Calculated properties

Pd2PtSn8 in P-1 was studied in r²SCAN, where its average volume of palladium atoms by Bader partitioning equals 20.7 Å^3, its average volume of platinum atoms by Bader partitioning equals 25.6 Å^3 and its average volume of tin atoms by Bader partitioning equals 25.7 Å^3.
Within r²SCAN, Chevrel-phase YMo₆S₈ in No. 148 is found to have an average volume of yttrium atoms by Bader partitioning of 15.4 Å^3, an average volume of molybdenum atoms by Bader partitioning of 13.2 Å^3 and an average volume of sulfur atoms by Bader partitioning of 22.3 Å^3.
Within r²SCAN, monoclinic Ba₂AuGa₂ in No. 15 is found to have an average volume of barium atoms by Bader partitioning of 29.7 Å^3, an average volume of gold atoms by Bader partitioning of 32.9 Å^3 and an average volume of gallium atoms by Bader partitioning of 26.3 Å^3.
Within r²SCAN, cubic ScRhAgIn in No. 216 is found to have an average volume of scandium atoms by Bader partitioning of 10.7 Å^3, an average volume of rhodium atoms by Bader partitioning of 22.4 Å^3, an average volume of silver atoms by Bader partitioning of 19.6 Å^3 and an average volume of indium atoms by Bader partitioning of 18.1 Å^3.
rhombohedral AgCu₃S₃ in No. 148 was studied in r²SCAN, where its average volume of silver atoms by Bader partitioning equals 17.6 Å^3, its average volume of copper atoms by Bader partitioning equals 12.1 Å^3 and its average volume of sulfur atoms by Bader partitioning equals 21.8 Å^3.
Within r²SCAN, cubic AgAl₅S₈ in No. 216 is found to have an average volume of silver atoms by Bader partitioning of 20.1 Å^3, an average volume of aluminum atoms by Bader partitioning of 5.0 Å^3 and an average volume of sulfur atoms by Bader partitioning of 26.8 Å^3.
orthorhombic Y₅MgZn₆ in No. 71 was studied in r²SCAN, where its average volume of yttrium atoms by Bader partitioning equals 17.4 Å^3, its average volume of magnesium atoms by Bader partitioning equals 7.3 Å^3 and its average volume of zinc atoms by Bader partitioning equals 27.8 Å^3.
monoclinic La₁₁Ni₄Si₆ in No. 12 was studied in r²SCAN, where its average volume of lanthanum atoms by Bader partitioning equals 25.5 Å^3, its average volume of nickel atoms by Bader partitioning equals 18.5 Å^3 and its average volume of silicon atoms by Bader partitioning equals 31.9 Å^3.
Within r2SCAN+rVV10, monoclinic KTlBeBr₄ in No. 11 is found to have an average volume of potassium atoms by Bader partitioning of 21.0 Å^3, an average volume of thallium atoms by Bader partitioning of 32.5 Å^3, an average volume of beryllium atoms by Bader partitioning of 2.1 Å^3 and an average volume of bromine atoms by Bader partitioning of 37.9 Å^3.
Within r2SCAN+rVV10, triclinic C₁₃H₁₅Cl₄N₃O₂Sn in No. 2 is found to have an average volume of nitrogen atoms by Bader partitioning of 12.6 Å^3, an average volume of hydrogen atoms by Bader partitioning of 5.8 Å^3, an average volume of tin atoms by Bader partitioning of 11.9 Å^3, an average volume of carbon atoms by Bader partitioning of 9.6 Å^3, an average volume of oxygen atoms by Bader partitioning of 16.8 Å^3 and an average volume of chlorine atoms by Bader partitioning of 33.5 Å^3.
Within r2SCAN+rVV10, monoclinic Ac₄AuI₅ in No. 12 is found to have an average volume of gold atoms by Bader partitioning of 43.5 Å^3, an average volume of actinium atoms by Bader partitioning of 29.6 Å^3 and an average volume of iodine atoms by Bader partitioning of 51.5 Å^3.
Within r2SCAN+U, monoclinic Ba₃CaMo₂O₉ in No. 5 is found to have an average volume of barium atoms by Bader partitioning of 22.5 Å^3, an average volume of calcium atoms by Bader partitioning of 10.7 Å^3, an average volume of molybdenum atoms by Bader partitioning of 9.4 Å^3 and an average volume of oxygen atoms by Bader partitioning of 13.4 Å^3.
triclinic AgPI₃ in No. 2 was studied in r2SCAN+rVV10, where its average volume of silver atoms by Bader partitioning equals 23.1 Å^3, its average volume of phosphorus atoms by Bader partitioning equals 21.0 Å^3 and its average volume of iodine atoms by Bader partitioning equals 46.2 Å^3.
triclinic Fe₇Co₄Ga in No. 2 was studied in r²SCAN, where its average volume of iron atoms by Bader partitioning equals 11.4 Å^3, its average volume of cobalt atoms by Bader partitioning equals 11.9 Å^3 and its average volume of gallium atoms by Bader partitioning equals 12.8 Å^3.
hexagonal ordered Mg₀.₆₂₅Hg₀.₃₇₅ in No. 193 was studied in r²SCAN, where its average volume of magnesium atoms by Bader partitioning equals 8.0 Å^3 and its average volume of mercury atoms by Bader partitioning equals 44.2 Å^3.
tetragonal BaMg₂IrIn in No. 123 was studied in r²SCAN, where its average volume of barium atoms by Bader partitioning equals 31.5 Å^3, its average volume of magnesium atoms by Bader partitioning equals 10.7 Å^3, its average volume of iridium atoms by Bader partitioning equals 52.5 Å^3 and its average volume of indium atoms by Bader partitioning equals 30.6 Å^3.
Na2Ni2B12O21 in C2/c was studied in r2SCAN+U, where its average volume of sodium atoms by Bader partitioning equals 9.2 Å^3, its average volume of nickel atoms by Bader partitioning equals 9.2 Å^3, its average volume of boron atoms by Bader partitioning equals 1.4 Å^3 and its average volume of oxygen atoms by Bader partitioning equals 14.0 Å^3.
tetragonal MgMnRh₄Ga₂ in No. 123 was studied in r²SCAN, where its average volume of magnesium atoms by Bader partitioning equals 4.8 Å^3, its average volume of manganese atoms by Bader partitioning equals 9.9 Å^3, its average volume of rhodium atoms by Bader partitioning equals 18.0 Å^3 and its average volume of gallium atoms by Bader partitioning equals 11.7 Å^3.
monoclinic BaIn₃Ge₂ in No. 12 was studied in r²SCAN, where its average volume of barium atoms by Bader partitioning equals 28.1 Å^3, its average volume of indium atoms by Bader partitioning equals 26.5 Å^3 and its average volume of germanium atoms by Bader partitioning equals 28.8 Å^3.
Within r2SCAN+U, cubic Rb₂ZnMnF₆ in No. 225 is found to have an average volume of rubidium atoms by Bader partitioning of 22.3 Å^3, an average volume of zinc atoms by Bader partitioning of 8.5 Å^3, an average volume of manganese atoms by Bader partitioning of 9.7 Å^3 and an average volume of fluorine atoms by Bader partitioning of 13.7 Å^3.
monoclinic BaAgInTe₃ in No. 11 was studied in r2SCAN+rVV10, where its average volume of silver atoms by Bader partitioning equals 22.1 Å^3, its average volume of barium atoms by Bader partitioning equals 28.9 Å^3, its average volume of indium atoms by Bader partitioning equals 24.1 Å^3 and its average volume of tellurium atoms by Bader partitioning equals 44.5 Å^3.
Within r2SCAN+rVV10, orthorhombic PtTe₅ in No. 65 is found to have an average volume of platinum atoms by Bader partitioning of 22.2 Å^3 and an average volume of tellurium atoms by Bader partitioning of 31.5 Å^3.
orthorhombic Pb₂CdPtO₆ in No. 65 was studied in r²SCAN, where its average volume of lead atoms by Bader partitioning equals 14.8 Å^3, its average volume of cadmium atoms by Bader partitioning equals 15.0 Å^3, its average volume of platinum atoms by Bader partitioning equals 19.0 Å^3 and its average volume of oxygen atoms by Bader partitioning equals 12.7 Å^3.
Within r2SCAN+rVV10, orthorhombic ordered ZnBr₁.₅Cl₀.₅ in No. 25 is found to have an average volume of zinc atoms by Bader partitioning of 13.3 Å^3, an average volume of bromine atoms by Bader partitioning of 34.8 Å^3 and an average volume of chlorine atoms by Bader partitioning of 30.2 Å^3.
Within r²SCAN, tetragonal Sr₂Pt₇AlAs₃ in No. 119 is found to have an average volume of strontium atoms by Bader partitioning of 16.8 Å^3, an average volume of platinum atoms by Bader partitioning of 21.3 Å^3, an average volume of aluminum atoms by Bader partitioning of 5.9 Å^3 and an average volume of arsenic atoms by Bader partitioning of 17.6 Å^3.
Within r²SCAN, monoclinic ordered Hf₂.₅Zr₀.₅N₂ in No. 12 is found to have an average volume of hafnium atoms by Bader partitioning of 16.1 Å^3, an average volume of zirconium atoms by Bader partitioning of 11.3 Å^3 and an average volume of nitrogen atoms by Bader partitioning of 12.0 Å^3.
CaIrPN in P4/nmm was studied in r²SCAN, where its average volume of calcium atoms by Bader partitioning equals 12.8 Å^3, its average volume of iridium atoms by Bader partitioning equals 18.3 Å^3, its average volume of phosphorus atoms by Bader partitioning equals 10.5 Å^3 and its average volume of nitrogen atoms by Bader partitioning equals 18.9 Å^3.
Within r²SCAN, orthorhombic NbV₆Ru₅ in No. 65 is found to have an average volume of niobium atoms by Bader partitioning of 15.0 Å^3, an average volume of vanadium atoms by Bader partitioning of 9.7 Å^3 and an average volume of ruthenium atoms by Bader partitioning of 18.1 Å^3.
Within r2SCAN+rVV10, rhombohedral Tl₂CaPbI₆ in No. 146 is found to have an average volume of thallium atoms by Bader partitioning of 35.1 Å^3, an average volume of calcium atoms by Bader partitioning of 14.7 Å^3, an average volume of lead atoms by Bader partitioning of 26.6 Å^3 and an average volume of iodine atoms by Bader partitioning of 53.0 Å^3.
Within r²SCAN, rhombohedral Hf₆InN in No. 148 is found to have an average volume of hafnium atoms by Bader partitioning of 19.8 Å^3, an average volume of indium atoms by Bader partitioning of 26.5 Å^3 and an average volume of nitrogen atoms by Bader partitioning of 12.0 Å^3.
monoclinic KMn₅Br₁₂ in No. 12 was studied in r2SCAN+U+rVV10, where its average volume of potassium atoms by Bader partitioning equals 19.6 Å^3, its average volume of manganese atoms by Bader partitioning equals 12.1 Å^3 and its average volume of bromine atoms by Bader partitioning equals 35.4 Å^3.
MnFeNi4 in C2/m was studied in r²SCAN, where its average volume of manganese atoms by Bader partitioning equals 10.4 Å^3, its average volume of iron atoms by Bader partitioning equals 10.5 Å^3 and its average volume of nickel atoms by Bader partitioning equals 11.7 Å^3.